First-principles data

Formula & Case & Functional & Remark & Result \\
\hline
LaAlO3 with an amorphous structure & reaction Al-O + H2S → Al-SH + H-O of one molecule with one Al-O bond, post-reaction, one 1.78 Å Al–O bond taken as typical, attacked Al bonded to 4 O, leaving O to 2 Al and 2 La angled at 95°, 100°, 135° from the bond & r²SCAN+rVV10 & a learned potential made the glass; other bonds change too; the molecule falls apart with no barrier & distance between the attacked Al and the leaving O 3.55 angstrom; r(Al_attacked–S_molecule) 2.43 angstrom; distance between the attacking molecule's sulfur and the transferring hydrogen 2.35 angstrom; distance between the leaving O and the transferred H 0.97 angstrom \\
amorphous MgAl2O4 & reaction Al-O + HF → Al-F + H-O of one molecule with one Al-O bond, at one 1.76 Å bond picked for a low transition state, with the attacked Al bonded to 4 O, and the leaving O to 2 Al and 1 Mg at angles of 109° and 151° to the bond, in the product & r²SCAN+rVV10 & a learned potential made the glass; other bonds change too; the attacked bond doesn't fully break & distance between the attacked Al and the leaving O 1.95 angstrom; r(Al_attacked–F_molecule) 1.79 angstrom; distance between the attacking molecule's fluorine and the transferring hydrogen 3.39 angstrom; distance between the leaving O and the transferred H 1.02 angstrom \\